1. tetragonal SrAg2S2 (strontium silver sulfide) (I41/amd): DFT-HSE06 formation energy -1.03 eV/atom